Computed values

crystal  method  energy from the start [eV]
SiO2: α-quartz with 1 F, 1 N and 3 H added, in charge state −1, structure 32fa68  Ours   (PBEsol)  -0.76